Simulation summary

rev-vdW-DF2 predicts that atomic N adsorbed on Mo(110), with half a layer of O in threefold hollows (2×1) (0.89 adsorbates per nm²) has a shortest N-Mo bond length between adsorbate and surface of 1.96 Å.